Simulation summary

crystal	system	functional	remark	core-level Ni 2p3/2 binding energy (from the Fermi level, calibrated to one measured line) [eV]
pristine (010) facet of Pnma NiSi (smallest lattice constant b)	surface Ni atom (bonded to 4 Si, and to Cl of the adsorbate; 0.2 Å above the adsorbate-free surface's top heavy atom) beside intact adsorbed InCl3, adsorption density 0.89 nm⁻²	RPBE ΔSCF on r2SCAN+rVV10 geometries	its lab check passed, but had no case like this; the thin slab distorts; the surface is metastable, as it has a lower form; partly dissociated, with a bond stretched by over 18%; its calibration, in a metal, may not carry over; at best metastable, as a reacted form is lower	852.87